Simulation summary

DD-PBE0 on HSE06 geometries predicts that carbon in an interstitial position in baddeleyite (ZrO2) (charge +1, spin 1/2, about C1 symmetry, nucleus: Zr with 7 O at 2.07 to 2.37 Å and 1 C at 2.34 Å, 2.34 Å from the atom with the most spin) (remark: this charge is never the stable one; the isotropic part lacks core polarization) has a ⁹¹Zr anisotropic hyperfine coupling constant b (A∥ = a + 2b) of -0.61 MHz. DFT-HSE06 predicts that a zirconium vacancy in ordered Hf0.5Zr0.5O2 in Pc (polar orthorhombic phase, Hf and Zr in alternate (001) planes, charge -3, spin 1/2, about C1 symmetry, nucleus: Zr with 7 O at 2.03 to 2.28 Å, 3.2 Å from the atom with the most spin) (remark: this charge is never the stable one; the isotropic part lacks core polarization) has a ⁹¹Zr anisotropic hyperfine coupling constant b (A∥ = a + 2b) of -0.15 MHz.